Calculated properties

- CaAl2 (space group Fd-3m, no. 227), point defect Al_i: r2SCAN + dilute-defect thermodynamics (remark: not checked against measurements; a host atom left its site as it relaxed) effective formation energy at low temperature (stoichiometric crystal) 3.13 eV
- substrate-free 1L 2H-MoTe2 with one Li adatom: r2SCAN+rVV10 (remark: not checked against measurements) formation energy when neutral (from bcc Li) 0.05 eV